First-principles data

clean W(110), Cl atom (in AlCl; bonded to Al) of reacted AlCl3 (split into AlCl (on W) and 2 × Cl (on W)), surface coverage 0.88 nm⁻² by PBEsol ΔSCF on r2SCAN+rVV10 geometries (remark: not checked against measurements; other products may be lower; a charge-transfer final state, so the main line may lie higher) → ΔBE(Cl 2p3/2) vs. Cl bonded to Al in AlCl3(g) (adsorbate-free surface work function Φ added) -2.78 eV
alpha-quartz SiO2 in P3221, Al on Si's site next to S on O's site, charge +1, atom: O with 1 Si at 1.73 Å, 1 S at 1.79 Å and 1 Al at 1.87 Å, 1.2 Å from the defect by PBEsol ΔSCF on r2SCAN geometries (remark: such values missed their lab check) → EB(O 1s) − EB(O 1s, perfect crystal) 2.24 eV
amorphous Al2O3 film surface with an areal OH density of 7.2/nm², MoCl5 adsorbed on a full inhibitor layer of pyrrole (bound by pyrrole + OH* → C4H4N* + H2O; 2.7 per nm²), less one molecule per cell,, supercell area of 1.11 nm² by HSE06-D3(BJ)//r2SCAN+rVV10 (remark: not checked against measurements; its electronic state is in doubt; one patch of a glass that a learned potential made; the slab has a lower form) → adsorption energy for molecular (undissociated) adsorption, negative if favourable -1.79 eV
reaction Ru(C6H6)* + O* → Ru* + cyclo[CH(O)CHCHCHCHCH]* on Ru(10-11) by rev-vdW-DF2 (remark: this method puts whole depositions too far uphill) → reaction energy for separately adsorbed reactants and products 0.76 eV
the gas-phase dissociative electron attachment e⁻ + InI → In + I⁻ by B2GP-PLYP-D3(BJ)//ωB97X-D3(BJ) (remark: not checked against measurements) → 0 K thermochemical threshold energy 0.40 eV
Al(CH3)2F(ads) → Al(CH3)F(ads) + CH3(ads) on RuAl(100) with Al termination by r2SCAN+rVV10//rev-vdW-DF2 (remark: this method puts whole depositions too far uphill) → reaction energy for separately adsorbed reactants and products 0.73 eV
a-InGaZnO (In:Ga:Zn = 5:1:3), O atom (bonded to 1 In and 2 Ga; to 1 In, 2 Ga and 1 Zn without the defect; 2.27 Å from the defect) at interstitial H (charge +1; as a hydroxyl; nearest metals Zn at 2.4 Å, In at 2.7 Å, Ga at 2.8 Å, In at 2.8 Å and Zn at 3.0 Å) by r2SCAN meta-GGA (remark: not checked against measurements; a learned potential made the glass; without the cell's charged background, about 0.2 eV higher per unit of positive charge; with the core hole its sign may differ) → initial-state O 1s binding energy relative to the average for oxygen in the defect-free film 0.54 eV, initial-state chemical shift of the O 1s XPS binding energy from the same atom's defect-free value -0.23 eV
bond-breaking step that turns adsorbed Ti(NH)Cl into adsorbed TiNCl plus hydrogen adatom on N/Ti-terminated TiN(100) by optB88-vdW//rev-vdW-DF2 (remark: this method puts whole depositions too far uphill) → reaction energy for separately adsorbed reactants and products 0.90 eV
amorphous HfO2 film surface with an areal OH density of 6.7/nm², reaction MoO2Cl2 → MoO2Cl* + Cl* at a full inhibitor layer of butanethiol (bound by BuSH + OH* → C4H9S* + H2O; 3.3 per nm²), surface cell area 1.19 nm², p = 10 Pa by transition-state theory on optB88-vdW//r2SCAN+rVV10 (remark: not checked against measurements; from a constrained structure, not a true saddle; one patch of a glass that a learned potential made; with estimated vibrations) → log10 of the first-order rate constant for reaction of the adsorbed species, in s⁻¹, at 400 °C 8.5
CH4 adsorbed on GaN(0001), with NH2 on three in four of the top Ga atoms and NH3 on the rest, coverage 0.95 per nm², intact by HSE06-D3//r2SCAN+rVV10 (remark: not checked against measurements; the slab has an unscreened polarization field) → binding energy to the surface (negative if bound) -0.15 eV
gaseous MoS2, name: molybdenum disulfide by PBE0-D3(BJ)//ωB97X-D3(BJ) (remark: not checked against measurements) → VIE 8.25 eV, adiabatic ionization energy (AIE) 8.15 eV, electron affinity at the fixed neutral geometry 2.25 eV, adiabatic electron affinity 2.61 eV, VDE of the anion 2.97 eV
AlN(10-10) with every surface Al capped by one NH2 and every surface N by one H, reaction N-AlMe(OiPr)* + NH2 → N-AlMe(OCMe2)* + NH3 (hydrogen abstraction by a radical; following N-H* + AlMe2(OiPr) → N-AlMe(OiPr)* + CH4; the grafted Al is bonded to one N and one NH2 of the surface), simulation cell of area 0.93 nm² by HSE06-D3(BJ)//r2SCAN+rVV10 (remark: not checked against measurements) → overall reaction energy ΔE (isolated reactants → isolated products) -0.80 eV, energy of the adsorbed products relative to the separated reactants, prior to desorption -1.06 eV, ΔE for desorption of the volatile product 0.26 eV
the reaction Al(N(CH3)2)(Cp)* → Al(Cp)* + N(CH3)2* on Al-terminated Al3Ta(110) by r2SCAN+rVV10//rev-vdW-DF2 (remark: the same calculation in rev-vdW-DF2 missed its lab check) → activation energy from the adsorbed reactant 1.13 eV
electron-impact cracking of VCl3(NCO) gas to VCl2(NCO)⁺ + Cl + 2e⁻ by B2GP-PLYP-D3(BJ)//ωB97X-D3(BJ) (remark: not checked against measurements) → 0 K thermochemical threshold energy 11.97 eV
Al_Hf–V_O pair at the 180° (010) DW in polar o-phase Hf0.5Zr0.5O2 (Pca2_1), tetragonal pattern: kept, polar layers: in register, cation order: alternating planes along c, defect charge: +1, positions in nonpolar parent cell: (0, 0, 0) and (-0.25, -0.25, 0.25), O site coordination: 3, wall area per defect: 53 Å² by HSE06 on r2SCAN+rVV10 geometries (remark: not checked against measurements; uncorrected for its images' field, which can attract the wall) → abs(ΔE) between the two domains 0.093 eV
amorphous Si3N4 with surface densities of 4.3 NH2 and 4.3 NH per nm², reaction N-H* + MoCl5 → N-MoCl4* + HCl at a full inhibitor layer of pinacolborane (bound by HBpin + H* → BC6H12O2* + H2; 1.7 per nm²), less one molecule per cell,, supercell area of 1.16 nm² by r2SCAN+rVV10 (remark: one patch of a glass that a learned potential made; the slab has a lower form) → Bader charge of the reacting H atom at the transition state 0.46 e, Bader charge of the reacting Mo atom at the transition state 2.12 e, Bader charge of the reacting Cl atom at the transition state -0.69 e
amorphous In-Ga-Zn oxide (In:Ga:Zn = 1:3:2), In atom (bonded to 5 O; 3.30 Å from the defect) at interstitial H (charge -1; as a hydroxyl; nearest metals Zn at 2.6 Å, Ga at 2.6 Å, Ga at 2.7 Å, In at 3.3 Å and In at 3.3 Å) by HSE06 on r2SCAN geometries (remark: such values missed their lab check, which had only other elements; a learned potential made the glass; metals trap two of the electrons, and in HSE06 such forms are almost never as stable as charge +1) → nuclear quadrupole interaction constant C_Q(¹¹⁵In) -214 MHz
the gas-phase dissociative electron attachment e⁻ + BF(NH2)2 → BF(NH2)⁻ + NH2 by ωB97M-V//ωB97X-D3(BJ) (remark: not checked against measurements) → 0 K thermochemical threshold energy 5.15 eV
the transition state of the gas-phase abstraction Ir(EtCp)(chd) + H → Ir(cyclo[C(CHCH3)CHCHCHCH])(chd) + H2, doublet path; chd: 1,3-cyclohexadiene by ωB97X-D3(BJ) → distance between the C and H atoms of the bond being broken 1.29 angstrom, Mayer bond order (MBO) of the C–H bond being broken 0.54, incipient H–H bond length 0.99 angstrom, Mayer bond index of the incipient H–H bond 0.44
Al,Si-codoped t-ZrO2 (P42/nmc) with 12.5% Al and 6.25% Si on the cation sublattice and 3.12% of O sites vacant for charge compensation, stress-free, Zr26Al4Si2O62 SQS supercell, one configuration by r2SCAN+rVV10 (remark: not checked against measurements) → K_VRH 192 GPa, Hill shear modulus, GH 59 GPa
amorphous gallium-zinc oxide (1:1 Ga:Zn), O atom (neighbours Zn at 1.89 Å (which has 3 O), Zn at 1.95 Å (4 O), Zn at 1.96 Å (4 O), Zn at 2.06 Å (4 O); 2.47 Å from the defect) at interstitial H (charge 0; as H on metal; nearest metals Zn at 1.8 Å, Zn at 1.9 Å, Zn at 2.2 Å, Zn at 2.6 Å and Zn at 2.8 Å) by HSE06 on r2SCAN geometries (remark: a learned potential made the glass; the structure isn't a minimum in HSE06; this form is never the stable one in HSE06) → spin-up minus spin-down s-electron count in the atomic PAW sphere 0.004 electrons, spin-up minus spin-down p occupancy of the atom's PAW sphere 0.123 electrons
Ge-substituted rutile TiO2 (1 Ge_Ti per 8-f.u. cell), epitaxial (110) film fully strained on an IrO2 substrate, monoclinic Cm, parent rutile axes a ≤ b, monodomain, 0 K, strain held fixed by DFT (PBEsol) (remark: the same calculation in r2SCAN+rVV10 missed its lab check; for one orientation of the dopants; the cell is polar, so this may be a frozen ferroelectric's response; r2SCAN+rVV10 missed a lab check of how strain shifts anatase's soft mode; undoped rutile TiO2 comes out much too soft) → change in out-of-plane polarization from 0 to 1 MV/cm, for the softer sign of the field 10.79 μC/cm2, stored energy density at an out-of-plane field of 1 MV/cm in the softer direction 5.59 J/cm³
cubic dysprosium sesquioxide, As_O by r2SCAN with HSE06 band edges (remark: such peaks were too low in GaN; this method missed its lab check on levels) → peak emission energy Eem for hole capture at charge -1 (if radiative) 2.43 eV
one tungsten atom on an unsupported hexagonal BN monolayer with a 21.8° tilt boundary of five- and seven-membered rings, with N-N bonds by RPBE on r2SCAN+rVV10 geometries (remark: the same calculation in r2SCAN+rVV10 missed its lab check) → E_ads at the most favorable site, referenced to the isolated atom, positive for binding 3.02 eV, most favorable site energy, adatom on the perfect sheet as reference -3.14 eV